{"compound": "monolayer α-In2Se3 (octahedral In down) on Sb(01-12)", "method": "r²SCAN+rVV10", "unrelaxed work of separation [J/m²]": 0.357, "spacing [Å]": 3.342, "work function of the contact [eV]": 4.293, "change of vacuum level on adding the sheet [eV]": -0.463}
{"compound": "As in place of Si at the interface of NiSi(010) on Si(001)", "system": "1.69×10¹⁴ per cm²", "method": "HSE06 hybrid DFT", "remark": "a nearly equal site gives another shift; an idealized interface; the same calculation in r2SCAN failed its lab check", "energy relative to the main interface site (in place of Si, in the interior of Si) [eV]": 0.65, "energy relative to the main interface site (in place of Si, in the third atomic layer of Si) [eV]": 0.13, "energy relative to the main interface site (in place of Si, in the second atomic layer of Si) [eV]": 0.04, "energy relative to the main interface site (in place of Si, in the first atomic layer of Si) [eV]": 0.00, "energy relative to the main interface site (in place of Si, in the interior of NiSi) [eV]": 0.81}
{"compound": "P42/nmc HfO2(001) on C2/c Nb2O5(111)", "method": "r²SCAN+rVV10 with HSE06 band edges", "valence offset (film less substrate) [eV]": -0.34, "conduction offset (film less substrate) [eV]": 1.85}
{"compound": "hafnium oxide (210) (polar orthorhombic hafnia type)/iron(110) interface", "method": "r²SCAN+rVV10", "remark": "this method failed a lab check: a work of adhesion's change between two substrates", "work of separation [J/m²]": 1.77, "work of adhesion (at most twice the metal's surface energy) [J/m²]": 1.77, "contact angle [degrees]": 112}